Calculated properties

A nanosheet of TaZrS₄ (space group P2/m, No. 10) (2 layers thick) was studied in r2SCAN+rVV10, where its WF equals 5.3 eV.
A thin (001)-oriented layer of NiSi (approx. thickness 11 Å, Al instead of the outermost Si) was studied in DFT-PBE, where its WF equals 4.0 eV.
A thin (010)-oriented layer of TaMo (around 14 Å thick, {110} surface in the parent cubic setting, substitutional W on the outermost Ta sites) was studied in DFT-r2SCAN, where its WF equals 4.7 eV.
Within DFT-PBE, a (101̄0)-oriented TiTaN₂ surface (space group P3̄m1, No. 164) (7.6 Å slab) is found to have a WF of 4.1 eV.
Within DFT-PBE, a (100)-oriented NbMoSi₄ surface (space group Cmmm, No. 65) (4.6 Å slab) is found to have a WF of 4.2 eV.
The (10-10) surface of Hf2S (space group P63/mmc) (11.6 Å film) was studied in DFT-PBE, where its WF equals 3.4 eV.
Within DFT-PBE, a (112̄0)-oriented InAuSb₂ surface (space group R3m, No. 160) (9.0 Å slab) is found to have a WF of 4.7 eV.
A nanosheet of ordered WTe₁.₂₅Se₀.₇₅ was studied in DFT-r2SCAN (remark: doubtful), where its WF equals 4.7 eV.
a (101̄0)-oriented CdI2-type PdTe₂ surface (14.0 Å slab) was studied in r2SCAN+rVV10, where its WF equals 4.9 eV.
a (112̄0)-oriented CoSe surface (space group P6₃/mmc, No. 194) (3.5 Å slab) was studied in DFT-PBEsol, where its WF equals 4.5 eV.
Within DFT-PBEsol, a (100)-oriented Lu₂Pd₂Pb surface (space group P4/mbm, No. 127) (11.5 Å slab) is found to have a WF of 3.3 eV.
Within DFT-r2SCAN, a (112̄0)-oriented AuCuSnBi surface (space group P3m1, No. 156) (4.4 Å slab) is found to have a WF of 4.5 eV.